{"formula": "α-cristobalite SiO2(101) surface with 4.9 single silanol groups per nm²", "case": "band of the Hf-O stretch of OH bonded to Hf (mixed with the motion of the slab's own bonds; Hf-O stretch of O bonded to Hf and Si; 2 modes per cell) at the reacting site after the step O-Hf(C5H5)2Cl* + H2O → O-Hf(C5H5)2(OH)* + HCl (earlier: HfCp2Cl2 binds at O-H and loses Cl as HCl), in-plane cell area of 1.6 nm²", "xc": "DFT (PBEsol)", "remark": "such values missed their lab check in r2SCAN+rVV10; another conformer than in r2SCAN+rVV10; the product may have lower forms; less sure, as it couples to atoms that were held", "harmonic band position averaged over modes with intensities as weights [1/cm]": 544}
{"formula": "α-gallium mononitride", "case": "nearest-neighbor V_N–P_N pair, charge -1, Cs symmetry, local vibrational mode: the 3rd highest of 3, in a phonon gap", "xc": "RPBE at r2SCAN's lattice", "remark": "its lab check passed, but had no case like this", "harmonic vibrational frequency [1/cm]": 432}
{"formula": "pristine m-HfO2(-111) surface", "case": "band of the Hf-O stretch of O bonded to Hf and Mo (mixed with the Mo-O stretch of O bonded to three Hf and Mo; Hf-O stretch of O bonded to two Hf and Mo; one mode per cell) at the reacting site after the step MoO2Cl2 → MoO2Cl* + Cl*, in-plane cell area of 1.3 nm²", "xc": "r2SCAN+rVV10", "remark": "such values missed their lab check in r2SCAN+rVV10; the product may have lower forms", "harmonic frequency [1/cm]": 488}
{"formula": "p(2×2)-O on Ru(0001) at a quarter monolayer in hcp hollows", "case": "band of the antisymmetric deformation of CH3 bonded to N (the lower in wavenumber of 2 such; one mode per cell) at the reacting site after the step Ti(NMe2)4 → Ti(NMe2)3* + NMe2*, in-plane cell area of 1.0 nm²", "xc": "r2SCAN+rVV10", "remark": "such values missed their lab check in r2SCAN+rVV10; the product may have lower forms", "harmonic frequency [1/cm]": 1357, "harmonic frequency with H replaced by D [1/cm]": 972}